Computed values

r2SCAN predicts that HfTaMn₄ (P6̄m2) has a mean energy of a set of vacancies of 2.79 eV.